DFT results

We ran r²SCAN on SnGeSi6 [#25] (shear strain of +4.5% between the [010] and [001] directions) and found that its energy difference ΔE with respect to the unstrained lattice is 9.672 meV atom⁻¹ and its shear stress τ is 3.123 GPa.
We ran r²SCAN on In5GaAs2Sb4 [C2] (+4.5% biaxial strain in the (001) plane, other dimensions held) and found that its energy difference ΔE with respect to the unstrained lattice is 41.38 meV atom⁻¹ and its ⟨σ∥⟩ (tension positive) is 4.186 GPa.
When MgZnSe2 [#115] (shear strain of +0.75% between the [100] and [001] directions) is calculated with PBEsol+D3(BJ), the energy difference ΔE with respect to the unstrained lattice is 0.101 meV atom⁻¹ and the shear stress τ is 0.190 GPa.
When RhSn2 [#140] (+2% (001) biaxial strain) is calculated with MACE-MPA-0 (machine-learned potential), the energy difference ΔE with respect to the unstrained lattice is 11.24 meV atom⁻¹ and the ⟨σ∥⟩ (tension positive) is 4.310 GPa.
When cinnabar mercuric telluride (shear strain of +3.6% between the [11-20] and [0001] directions) is calculated with r2SCAN+D4, the energy difference ΔE with respect to the unstrained lattice is 2.192 meV atom⁻¹ and the shear stress τ is 0.618 GPa.
When orthorhombic bismuth metasilicate [#36] (shear strain of +3.6% between the [001] and [010] directions) is calculated with SevenNet-l3i5+D3(BJ) (machine-learned potential), the energy difference ΔE with respect to the unstrained lattice is 2.820 meV atom⁻¹ and the shear stress τ is 1.801 GPa.
When Al2SiTe [I-42d] (+0.75% shear strain between [001] and [100]) is calculated with TM, the energy difference ΔE with respect to the unstrained lattice is 0.171 meV atom⁻¹ and the shear stress τ is 0.283 GPa.
When α-Ti [P63/mmc] (+2.4% biaxial strain in the (10-10) plane) is calculated with EAM (force field), the energy difference ΔE with respect to the unstrained lattice is 10.60 meV atom⁻¹ and the ⟨σ∥⟩ (tension positive) is 3.836 GPa.
We ran DFT-LDA on BaSrO4 [#65] (+1% biaxial strain parallel to (100), zero out-of-plane strain) and found that its energy difference ΔE with respect to the unstrained lattice is 1.984 meV atom⁻¹ and its ⟨σ∥⟩ (tension positive) is 2.142 GPa.
We ran SevenNet-l3i5+D3(BJ) (machine-learned potential) on ScGaAl2N4 [#8] (uniaxial strain ε = -1% along [001]) and found that its energy difference ΔE with respect to the unstrained lattice is 0.732 meV atom⁻¹ and its axial stress under uniaxial loading (tensile positive) is -2.008 GPa.
We ran r²SCAN on HgZn5S4Te2 [R3] (+1.5% shear strain between [11-20] and [0001]) and found that its energy difference ΔE with respect to the unstrained lattice is 0.366 meV atom⁻¹ and its shear stress τ is 0.333 GPa.
When MgGaAlSeSTe2 [#1] (+0.5% (010) biaxial strain) is calculated with r²SCAN, the energy difference ΔE with respect to the unstrained lattice is 0.294 meV atom⁻¹ and the ⟨σ∥⟩ (tension positive) is 0.332 GPa.
We ran r²SCAN on In2Al5P3As4 [#160] (uniaxial strain ε = -3% along [0001]) and found that its energy difference ΔE with respect to the unstrained lattice is 8.939 meV atom⁻¹ and its axial stress under uniaxial loading (tensile positive) is -4.064 GPa.
When WO3 (tungstic oxide) [#113] (-2.25% (100) biaxial strain) is calculated with vdW-DF-C09 (remark: doubtful: the cells may differ in a second way, such as a distortion that only some of them made, so their differences needn't come from the stated change), the energy difference ΔE with respect to the unstrained lattice is -5.545 meV atom⁻¹.
We ran PET-OMAD-S (machine-learned potential) on HfTi5Mo2Ga4 [#12] (+2.4% biaxial strain parallel to (001), zero out-of-plane strain) and found that its energy difference ΔE with respect to the unstrained lattice is 16.40 meV atom⁻¹ and its ⟨σ∥⟩ (tension positive) is 6.594 GPa.
When HgZnSeS [#9] (uniaxial strain ε = +1.2% along [010]) is calculated with r²SCAN, the energy difference ΔE with respect to the unstrained lattice is 0.672 meV atom⁻¹ and the axial stress under uniaxial loading (tensile positive) is 0.745 GPa.
We ran BEEF-vdW on tetragonal hafnium dioxide (-2.4% (001) biaxial strain) and found that its energy difference ΔE with respect to the unstrained lattice is 24.36 meV atom⁻¹ and its ⟨σ∥⟩ (tension positive) is -14.37 GPa.
We ran AM05 on delafossite CuInO2 [R-3m] (+0.75% uniaxial strain along [11-20]) and found that its energy difference ΔE with respect to the unstrained lattice is 0.365 meV atom⁻¹ and its axial stress under uniaxial loading (tensile positive) is 0.954 GPa.
We ran r²SCAN on monteponite (cadmium(II) oxide) (-0.8% (001) biaxial strain) and found that its energy difference ΔE with respect to the unstrained lattice is 1.180 meV atom⁻¹, its ⟨σ∥⟩ (tension positive) is -1.855 GPa and its N(E) within ~0.2 eV of EF is 0.041 states/eV per atom.
When In3Ga2P4Sb [R3m] (+1.6% biaxial strain in the (0001) plane, other dimensions held) is calculated with HSE, the energy difference ΔE with respect to the unstrained lattice is 6.045 meV atom⁻¹ and the ⟨σ∥⟩ (tension positive) is 2.316 GPa.
We ran vdW-DF2 on Mo3WO12 [P1] (+3% biaxial strain in the (001) plane) and found that its energy difference ΔE with respect to the unstrained lattice is 2.794 meV atom⁻¹ and its ⟨σ∥⟩ (tension positive) is 0.673 GPa.
When titania-B (uniaxial strain ε = +1% along [001]) is calculated with GFN1-xTB (tight binding), the energy difference ΔE with respect to the unstrained lattice is 0.639 meV atom⁻¹ and the axial stress under uniaxial loading (tensile positive) is 1.871 GPa.
When MgHg3S2Te2 [#160] (+2% (0001) biaxial strain) is calculated with r²SCAN, the energy difference ΔE with respect to the unstrained lattice is 5.675 meV atom⁻¹ and the ⟨σ∥⟩ (tension positive) is 1.479 GPa.
We ran rVV10 on Hf2SnSe6 [#164] (+1.5% (0001) biaxial strain) and found that its energy difference ΔE with respect to the unstrained lattice is 4.433 meV atom⁻¹ and its ⟨σ∥⟩ (tension positive) is 1.761 GPa.